Simulation summary

| Compound | Symmetry | System | Method | Result |
|---|---|---|---|---|
| Ti2NbGe6 | #21 | -3% biaxial strain parallel to (010), zero out-of-plane strain | DFT (r2SCAN) | mean distance to the closest neighbouring atom 2.593 Å; minimum distance from Ge to its nearest neighbors 2.584 Å; longest Ge bond length in the first coordination shell 2.857 Å |
| GaP | #216 | in the InP lattice | DFT (PBE) | mean distance to the closest neighbouring atom 2.578 Å; average of the 4 shortest interatomic distances from the Ga site 2.578 Å |
| AgCuAl2 | #8 | +1.6% [001] uniaxial strain, lateral dimensions fixed | DFT (PBE) | mean distance to the closest neighbouring atom 2.664 Å; minimum distance from Ag to its nearest neighbors 2.667 Å; longest Ag bond length in the first coordination shell 3.019 Å |
| TaMoN2 | P-6m2 | on the lattice of TaNbN2 | DFT (PBE) | mean distance to the closest neighbouring atom 2.235 Å; average of the 6 shortest interatomic distances from the Mo site 2.238 Å |
| hexagonal GeSb4Te7 | #164 | +1% [0001] uniaxial strain, lateral dimensions fixed | rev-vdW-DF2 | mean distance to the closest neighbouring atom 3.036 Å; minimum distance from Sb to its nearest neighbors 3.026 Å; longest Sb bond length in the first coordination shell 3.202 Å |
| ZrSi2O6 | C2 | +2% uniaxial strain along [100], other dimensions held | DFT (PBE) | mean distance to the closest neighbouring atom 1.672 Å; minimum distance from Si to its nearest neighbors 1.634 Å; longest Si bond length in the first coordination shell 1.640 Å |
| Au7In3Sn2Bi3 | #156 | -1.5% biaxial strain parallel to (0001), zero out-of-plane strain | DFT (PBE) | mean distance to the closest neighbouring atom 2.870 Å; minimum distance from Au to its nearest neighbors 2.775 Å; longest Au bond length in the first coordination shell 3.380 Å |
| RhCo2Pt3 | #123 | +1% [100] uniaxial strain, lateral dimensions fixed | DFT (PBE) | mean distance to the closest neighbouring atom 2.665 Å; minimum distance from Pt to its nearest neighbors 2.649 Å; longest Pt bond length in the first coordination shell 2.789 Å |
| Bi-IV | - | shear strain of +1.8% between the [010] and [100] directions | DFT (PBE) | mean distance to the closest neighbouring atom 3.312 Å; minimum distance from Bi to its nearest neighbors 3.292 Å; longest Bi bond length in the first coordination shell 3.833 Å |
| NbSn2SSe5 | - | 2D slab, in-plane ε_xx = ε_yy = -1% | DFT (PBE) | mean distance to the closest neighbouring atom 2.604 Å; thickness d from the bottommost to the topmost atom 3.418 Å; minimum distance from S to its nearest neighbors 2.591 Å; longest S bond length in the first coordination shell 2.627 Å |
| PbSrTi2O6 | #38 | in the BaSrTi2O6 lattice | DFT (PBEsol) | mean distance to the closest neighbouring atom 2.019 Å; average of the 12 shortest interatomic distances from the Pb site 2.828 Å |
| TaW7 | #12 | -2.25% biaxial strain parallel to (001), zero out-of-plane strain | DFT (PBEsol) | mean distance to the closest neighbouring atom 2.669 Å; minimum distance from W to its nearest neighbors 2.663 Å; longest W bond length in the first coordination shell 2.743 Å |